First-principles data

α-cristobalite SiO2(101) with a single-silanol density of 4.9 nm⁻², reaction O-In(NMe2)2* + NH3 → O-In(NH2)(NMe2)* + HNMe2 (co-reactant's ligand exchange; following O-H* + In(NMe2)3 → O-In(NMe2)2* + HNMe2; the grafted In is bonded to one O and one OH of the surface), periodic cell with a 1.63 nm² cross section / HSE06-D3(BJ)//r2SCAN+rVV10 with a CCSD(T) cluster correction (remark: r2SCAN+rVV10 missed its lab check on barriers; a barrierless path may exist; a higher saddle may lie on the way; a lower path may exist; the saddle covers only a later part of the step; the saddle covers only part of the step; the starting surface has a lower form) / ΔE‡_rev (adsorbed products → TS): 0.16 eV
AlN(10-10) surface with every top-layer Al capped by one OH and every top-layer N capped by one H, reaction O-H* + Ti(NMe2)4 → O-Ti(NMe2)3* + HNMe2 (first ligand exchange), 0.93 nm² slab cell / ωB97M-V//r2SCAN+rVV10 (remark: r2SCAN+rVV10 missed its lab check on barriers; a lower path may exist; other bonds change too) / ΔE‡_rev (adsorbed products): 0.69 eV